{"formula": "Ga3AlAs4", "sg": "Amm2", "case": "at 1.5 GPa", "xc": "GFN1-xTB (tight binding)", "volume [Å³/atom]": 22.8}
{"formula": "HfW2S3Se3", "case": "2D form, +0.5% biaxial strain in its plane", "xc": "PBEsol", "energy relative to the unstrained cell [meV/atom]": 0.695, "mean in-plane stress, positive in tension [N/m]": 0.695}